At the optB88-vdW//rev-vdW-DF2 level, the reaction 5/6 TaSi2(s) + Ta(CH3)3Cl2(g) → 7/6 SiC(s) + 11/6 TaC(s) + 1/2 SiCl4(g) + 9/2 H2(g) (remark: this method missed its lab check, putting depositions too far uphill) shows an E$_{elec}$(products) − E$_{elec}$(reactants) of -1.38 eV, a reaction free energy at 200 °C with each gas at 1 bar of -4.00 eV, a reaction free energy at 300 °C with each gas at 1 bar of -4.37 eV and a reaction free energy at 400 °C with each gas at 1 bar of -4.75 eV.

According to rev-vdW-DF2, the reaction Ru(PF3)5(g) + 5/3 O3(g) → Ru(s) + 5 POF3(g) (remark: this method missed its lab check, putting depositions too far uphill) has an E$_{elec}$(products) − E$_{elec}$(reactants) of -13.74 eV, a reaction free energy at 200 °C with each gas at 1 bar of -15.21 eV, a reaction free energy at 300 °C with each gas at 1 bar of -15.51 eV and a reaction free energy at 400 °C with each gas at 1 bar of -15.80 eV.

According to RPBE//rev-vdW-DF2, the reaction 2 Co(iPr-dad)2(g) + 9 Al(N(CH3)2)3(g) → Co2Al9(s) + 14 CH3CHCH2(g) + 35 HCN(g) + 71/2 H2(g) + 9 CH4(g) (iPr-dad: 1,4-diisopropyl-1,4-diazabutadiene) (remark: this method missed its lab check, putting depositions too far uphill) has an E$_{elec}$(products) − E$_{elec}$(reactants) of 53.79 eV, a reaction free energy at 200 °C with each gas at 1 bar of -16.08 eV, a reaction free energy at 300 °C with each gas at 1 bar of -28.20 eV and a reaction free energy at 400 °C with each gas at 1 bar of -40.35 eV.

According to r²SCAN+rVV10//rev-vdW-DF2, the reaction Ni(tmeda)Cl2(g) + 2 SiH3CH3(g) → NiSi2(s) + tmeda(g) + C2H2(g) + 4 H2(g) + 2 HCl(g) (tmeda: tetramethylethylenediamine) (remark: this method missed its lab check, putting depositions too far uphill) has an E$_{elec}$(products) − E$_{elec}$(reactants) of 4.37 eV, a reaction free energy at 200 °C with each gas at 1 bar of 0.74 eV, a reaction free energy at 300 °C with each gas at 1 bar of 0.12 eV and a reaction free energy at 400 °C with each gas at 1 bar of -0.52 eV.

At the rev-vdW-DF2 level, the reaction Sc(N(CH3)2)3(g) + 3/2 [AlCl3]2(g) + 3 H2(g) → Al3Sc(s) + 3 HCN(g) + 3 CH4(g) + 9 HCl(g) (remark: this method missed its lab check, putting depositions too far uphill) shows an E$_{elec}$(products) − E$_{elec}$(reactants) of 13.84 eV, a reaction free energy at 200 °C with each gas at 1 bar of 6.69 eV, a reaction free energy at 300 °C with each gas at 1 bar of 5.35 eV and a reaction free energy at 400 °C with each gas at 1 bar of 4.03 eV.

At the r²SCAN+rVV10//rev-vdW-DF2 level, the reaction 1/2 [IrCl3]2(g) + 5/4 SiH3Cl(g) → IrSi(s) + 1/4 SiHCl3(g) + 7/2 HCl(g) (remark: this method missed its lab check, putting depositions too far uphill) shows an E$_{elec}$(products) − E$_{elec}$(reactants) of -3.28 eV, a reaction free energy at 200 °C with each gas at 1 bar of -4.48 eV, a reaction free energy at 300 °C with each gas at 1 bar of -4.72 eV and a reaction free energy at 400 °C with each gas at 1 bar of -4.96 eV.

At the optB88-vdW//rev-vdW-DF2 level, the reaction MoOCl4(g) + 2 Si2Cl6(g) + 5 H2(g) → MoSi2(s) + SiCl4(g) + SiCl3OH(g) + 9 HCl(g) (remark: this method missed its lab check, putting depositions too far uphill) shows an E$_{elec}$(products) − E$_{elec}$(reactants) of 2.95 eV, a reaction free energy at 200 °C with each gas at 1 bar of 0.87 eV, a reaction free energy at 300 °C with each gas at 1 bar of 0.42 eV and a reaction free energy at 400 °C with each gas at 1 bar of -0.01 eV.

According to RPBE//rev-vdW-DF2, the reaction RhH(PF3)4(g) + 9/4 O2(g) → Rh(s) + 4 POF3(g) + 1/2 H2O(g) (remark: this method missed its lab check, putting depositions too far uphill) has an E$_{elec}$(products) − E$_{elec}$(reactants) of -9.92 eV, a reaction free energy at 200 °C with each gas at 1 bar of -10.46 eV, a reaction free energy at 300 °C with each gas at 1 bar of -10.59 eV and a reaction free energy at 400 °C with each gas at 1 bar of -10.70 eV.

At the optB88-vdW//rev-vdW-DF2 level, the reaction MoOCl4(g) + 2 chd(g) → Mo(s) + 2 C6H6(g) + 1/2 O2(g) + 4 HCl(g) (chd: 1,3-cyclohexadiene) (remark: this method missed its lab check, putting depositions too far uphill) shows an E$_{elec}$(products) − E$_{elec}$(reactants) of 3.09 eV, a reaction free energy at 200 °C with each gas at 1 bar of 0.54 eV, a reaction free energy at 300 °C with each gas at 1 bar of 0.09 eV and a reaction free energy at 400 °C with each gas at 1 bar of -0.36 eV.

At the optB88-vdW//rev-vdW-DF2 level, the reaction Co(CO)3(NO)(g) + 3 SiH3Cl(g) → CoSi2(s) + SiHCl3(g) + 3 CO(g) + 4 H2(g) + NO(g) (remark: this method missed its lab check, putting depositions too far uphill) shows an E$_{elec}$(products) − E$_{elec}$(reactants) of 2.15 eV, a reaction free energy at 200 °C with each gas at 1 bar of -0.95 eV, a reaction free energy at 300 °C with each gas at 1 bar of -1.53 eV and a reaction free energy at 400 °C with each gas at 1 bar of -2.11 eV.

At the r²SCAN+rVV10//rev-vdW-DF2 level, the reaction IrF6(g) + B2H6(g) → Ir(s) + 2 BF3(g) + 3 H2(g) (remark: this method missed its lab check, putting depositions too far uphill) shows an E$_{elec}$(products) − E$_{elec}$(reactants) of -12.34 eV, a reaction free energy at 200 °C with each gas at 1 bar of -14.41 eV, a reaction free energy at 300 °C with each gas at 1 bar of -14.78 eV and a reaction free energy at 400 °C with each gas at 1 bar of -15.15 eV.

According to r²SCAN+rVV10//rev-vdW-DF2, the reaction Co(acac)2(g) + SiHCl3(g) + 2 H2(g) → CoSi(s) + 2 CH3CCH(g) + C2H4(g) + 2 CO(g) + 3 HCl(g) + 2 H2O(g) (acac: acetylacetonate) (remark: this method missed its lab check, putting depositions too far uphill) has an E$_{elec}$(products) − E$_{elec}$(reactants) of 8.34 eV, a reaction free energy at 200 °C with each gas at 1 bar of 3.32 eV, a reaction free energy at 300 °C with each gas at 1 bar of 2.34 eV and a reaction free energy at 400 °C with each gas at 1 bar of 1.38 eV.

According to rev-vdW-DF2, the reaction Ni(dmap)2(g) + 1/2 Si2H6(g) → NiSi(s) + 2 CH3N(CH3)CH2C(CH3)O(g) + 5/2 H2(g) (dmap: 1-dimethylamino-2-propoxide) (remark: this method missed its lab check, putting depositions too far uphill) has an E$_{elec}$(products) − E$_{elec}$(reactants) of -0.24 eV, a reaction free energy at 200 °C with each gas at 1 bar of -2.97 eV, a reaction free energy at 300 °C with each gas at 1 bar of -3.46 eV and a reaction free energy at 400 °C with each gas at 1 bar of -3.95 eV.

According to rev-vdW-DF2, the reaction TaCl5(g) + 9/2 SiH3CH3(g) → TaSi2(s) + 5/2 SiCl2(g) + 27/4 H2(g) + 9/2 CH3(g) (remark: this method missed its lab check, putting depositions too far uphill) has an E$_{elec}$(products) − E$_{elec}$(reactants) of 11.64 eV, a reaction free energy at 200 °C with each gas at 1 bar of 5.69 eV, a reaction free energy at 300 °C with each gas at 1 bar of 4.63 eV and a reaction free energy at 400 °C with each gas at 1 bar of 3.55 eV.

At the optB88-vdW//rev-vdW-DF2 level, the reaction Al(CH3)3(g) + 1/2 [NiCl2]2(g) → Ni(s) + Al(CH3)Cl2(g) + 2 CH3(g) (remark: this method missed its lab check, putting depositions too far uphill) shows an E$_{elec}$(products) − E$_{elec}$(reactants) of 0.47 eV, a reaction free energy at 200 °C with each gas at 1 bar of -0.52 eV, a reaction free energy at 300 °C with each gas at 1 bar of -0.69 eV and a reaction free energy at 400 °C with each gas at 1 bar of -0.86 eV.

According to rev-vdW-DF2, the reaction 23 Mo(s) + Mo(CH2CHCH2)4(g) → 12 Mo2C(s) + 10 H2(g) (remark: this method missed its lab check, putting depositions too far uphill) has an E$_{elec}$(products) − E$_{elec}$(reactants) of -7.78 eV, a reaction free energy at 200 °C with each gas at 1 bar of -15.34 eV, a reaction free energy at 300 °C with each gas at 1 bar of -16.41 eV and a reaction free energy at 400 °C with each gas at 1 bar of -17.52 eV.